Simulation summary

compound & space group & case & theory & strain energy per atom [meV atom⁻¹] & longitudinal stress in uniaxial tension (+) or compression (−) [GPa] \\
\hline
β-molybdenum disilicide & No. 180 & +1.5% uniaxial strain along [0001] & SOGGA11 & 2.696 & 4.213 \\